Simulation summary

α-alumina (R$\bar{3}$c), vacancy–H complex (V$_{\mathrm{Al}}$–H$_{\mathrm{i}}$), charge-state-specific ground-state geometry; HSE06 (remark: not checked against measurements); ε(-/2-) − E$_v$ 1.76 eV; dε(-1/-2)/dP, referenced to the VBM 4 meV/GPa; pressure coefficient of E$_C$ − ε(-1/-2) 47 meV/GPa
O$_2$ occupying one selenium site in suspended monolayer InSe; dielectric-dependent range-separated hybrid r2SCAN (remark: the defect holds the carrier little better than the perfect sheet does; a charge is only barely stable; such values missed their lab check); ε(2+/+) − E$_v$ -0.20 eV; E$_c$ − ε(2+/+) 3.38 eV; charge-state transition energy E(+2/+1) on the absolute vacuum scale -7.14 eV; ε(+/0) − E$_v$ 0.26 eV; E$_c$ − ε(+/0) 2.92 eV; charge-state transition energy E(+1/0) on the absolute vacuum scale -6.69 eV
cubic yttrium oxide (Ia$\bar{3}$), F–F complex (F$_{\mathrm{O}}$–F$_{\mathrm{O}}$), charge-state-specific ground-state geometry; r²SCAN (remark: the pair may not be bound; its two charges lie on unlike sites or axes; not checked against measurements); ε(2+/0) − E$_v$ 3.93 eV; dε(+2/0)/dP, referenced to the VBM 8 meV/GPa; pressure coefficient of E$_C$ − ε(+2/0) 19 meV/GPa
B-tantalum pentoxide, Br on the O site, occupying 4e with 2 Ta neighbours at an average 1.91 Å; G₀W₀@r2SCAN + r2SCAN relaxation energies (remark: the host's gap is unsure; not converged with the cell's size; not checked against measurements); ε(3+/+) − E$_v$ 0.76 eV
an extra Ga atom in fluorosilicate glass (SiOF) with 7% F, mean over cells' lowest sites; HSE06 on r2SCAN geometries (remark: not checked against measurements; the glass is a bond-switching model); ε(3+/+) − E$_v$ 0.74 eV; ε(+/0) − E$_v$ 5.90 eV
arsenic triselenide (As$_2$Se$_3$) (C2/m), Cu on the As site, 4i Wyckoff site, 6 Se neighbours, mean distance 2.68 Å; r2SCAN+rVV10 with HSE06 band edges (remark: less sure for a partly filled d or f shell; a charge may not be stable; this method missed its lab check); ε(2+/0) − E$_v$ 0.16 eV; E$_c$ − ε(2+/0) 0.90 eV
alpha-quartz silica, Ir on the Si site, N↑ − N↓ equivalent to 3 μB at q = 0 and 2 μB at q = -1, higher-lying local minimum at q = -1; HISS (remark: this method missed its lab check); ε(0/-) − E$_v$ 4.91 eV; E$_c$ − ε(0/-) 4.06 eV
monoclinic HfO2 (P21/c), interstitial F, net spin 1 μB at charge 0 and 0 μB at charge -1, in a metastable form at charge -1; HISS (remark: this method missed its lab check); ε(0/-) − E$_v$ 2.24 eV; E$_c$ − ε(0/-) 4.34 eV
beta-Ga2O3 (C2/m), interstitial Cl; HSE06 (remark: a lower state may be missing; the host's gap may be too narrow; this method missed its lab check); ε(+/-) − E$_v$ 2.83 eV; E$_c$ − ε(+/-) 1.40 eV
O-site N dopant in amorphous InGaZnO (In/Ga/Zn = 4/1/1), where the host O had one 1.82 Å bond to Ga and two bonds to In of 2.11 and 2.17 Å; HSE06 (remark: a learned potential made the glass; not checked against measurements, and a related check on crystals missed; one site in one model); ε(+/-) − E$_v$ 1.65 eV
adsorbed O atom on suspended monolayer GeSe with the puckered, black-phosphorus-like structure; HSE06 (remark: the same atoms are lower as another defect; an unsure charge correction; such values missed their lab check); ε(2+/0) − E$_v$ -0.25 eV; E$_c$ − ε(2+/0) 2.16 eV; charge-state transition energy E(+2/0) on the absolute vacuum scale -5.37 eV; ε(0/2-) − E$_v$ 1.32 eV; E$_c$ − ε(0/2-) 0.59 eV; charge-state transition energy E(0/-2) on the absolute vacuum scale -3.79 eV
zircon-type ZrSiO$_4$, Sn on the Zr site; r2SCAN with HSE06 band edges (remark: the host's gap may be too narrow); ε(0/2-) − E$_v$ 5.05 eV; E$_c$ − ε(0/2-) 1.40 eV
3C-SiC (F-43m), O on C's site next to P on Si's site, in its lowest form at each charge; r²SCAN (remark: the pair may not be bound; not checked against measurements); ε(2+/+) − E$_v$ 0.68 eV; dε(+2/+1)/dP, referenced to the VBM 5 meV/GPa; pressure coefficient of E$_C$ − ε(+2/+1) -8 meV/GPa
wurtzite gallium nitride (P6$_3$mc), Pd interstitial; r2SCAN with HSE06 band edges (remark: a lower state may be missing; less sure for a partly filled d or f shell; a charge may not be stable; an unsure finite-size correction; the host's gap may be too narrow); ε(3+/2+) − E$_v$ 0.09 eV; E$_c$ − ε(3+/2+) 3.13 eV
interstitial S inside the layer in free-standing monolayer MoS2 (2H) under 2% biaxial compression; dielectric-dependent range-separated hybrid r2SCAN (remark: the same atoms are lower as another defect; such values missed their lab check); ε(0/-) − E$_v$ 2.39 eV; E$_c$ − ε(0/-) 0.63 eV; charge-state transition energy E(0/-1) on the absolute vacuum scale -4.19 eV
sinoite (disilicon dinitride oxide), C on the N site, charge-state-specific ground-state geometry; DD-r2SCAN (remark: not checked against measurements); ε(+/0) − E$_v$ 0.74 eV; dε(+1/0)/dP, referenced to the VBM 16 meV/GPa; pressure coefficient of E$_C$ − ε(+1/0) 47 meV/GPa